PET-MAD-S 1.6 (machine-learned potential) run on Cd6SSe3Te2 in C2/m finished: volume = 24.4 A^3/atom